Simulation summary

We ran r2SCAN on interstitial Be in BaNiGe (Pnma) (remark: with one Ni atom pushed out of its site, with the framework broken) and found that its Be binding energy (one added atom) is -1.02 eV. We ran r2SCAN on tetragonal Mg8Hg7Zn16SnS32(110) (P-42m, No. 111) and found that its surface energy γ is 0.4 J/m^2. When trigonal K8Li8Pb7VF48 (P312, No. 149) is calculated with PBE0 (remark: the magnetic order is undecided), the maximum local magnetic moment is 0.78 Bohr magnetons and the μ0M is 0.01 T. We ran DD-r²SCANH with spin-orbit coupling on Ca2AlNbO6 (P21/c) and found that its calculated E_gap is 6.1 eV. We ran G₀W₀@r²SCAN, with spin-orbit coupling where it matters, averaged at 300 K, over all directions on monoclinic Ba2Ho(BO3)2Cl (P21/m, No. 11) (start: r²SCAN, carriers: holes) (remark: without spin-orbit coupling) and found that its average effective mass of holes in one-shot GW is 3.25 m_0. When a dilute Ca solute in AlHf4N3 (P63/mmc) is calculated with r2SCAN, the calcium heat of solution is -0.29 eV, the enthalpy of dissolution per Ca atom at saturation is -0.20 eV and the volume change per Ca solute atom is 3.0 Å3. We ran r2SCAN on monoclinic PbZrO4 (P21, No. 4) and found that its magnetization M is 0.0 μB per atom. When monoclinic Fe2Co5(31-1) (C2/m, No. 12) is calculated with r2SCAN, the work function Φ is 4.9 eV. When tetragonal CaNi47Cu16 (I4/mmm, No. 139) is calculated with r2SCAN, the volumetric mass density is 9.09 g/cm³, the energy relative to competing phases is 91 meV/atom, the cohesive energy Ec is 4.34 eV per atom and the DOS(EF) is 0.79 per eV per atom. We ran RPBE on orthorhombic TiNb12Sn3 (Pmmm, No. 47) (compare: mixture) and found that its RPBE equilibrium volume is 18.95 Å3/atom and its formation energy computed using the RPBE functional is -0.132 eV per atom. When tetragonal ordered Mg0.5Cd0.5S (P-4m2, No. 115) is calculated with r²SCAN+rVV10, the volumetric mass density is 3.52 g/cm³, the energy relative to competing phases is 31 meV/atom and the cohesive energy Ec is 3.54 eV per atom. We ran r2SCAN on orthorhombic HoThCo4 (Pmmm, No. 47) (remark: 4f moments left out) and found that its magnetization M is 0.0 μB per atom. We ran HSE06 on YCuSe2 (P21/c) and found that its calculated E_gap is 1.8 eV. When Bi8VSi7O28 (P1) is calculated with r2SCAN, the volumetric mass density is 6.37 g/cm³, the energy relative to competing phases is 53 meV/atom and the cohesive energy Ec is 5.29 eV per atom. When orthorhombic Ti4Mo2Si5(001) (Ibam, No. 72) is calculated with r2SCAN, the surface energy γ is 2.1 J/m^2. When tetragonal CaLaAlO4(110) (I4mm, No. 107) is calculated with band alignment in G0W0 (on r²SCAN's bands) (remark: about 1.3 eV less on a face of like energy), the lesser of the water reduction and oxidation margins at pH 7 from G_0W_0 band edges of the most stable face is 2.06 eV.